Computed values

Within DFT (PBEsol), the band of the O-H stretch of hydrogen-bonded OH bonded to Si (one mode per cell) at the reacting site after the step O-Ru(C5H5)* + H2O → O-Ru(OH)* + CpH (earlier: RuCp2 binds at O-H and loses Cp as CpH) on alpha-cristobalite SiO2 (101) surface carrying 4.9 × 10¹⁴ single silanols/cm² (computational cell 1.6 nm² in area) (remark: such values missed their lab check in r2SCAN+rVV10; the product may have lower forms) is found to have a harmonic wavenumber of 3113 cm-1.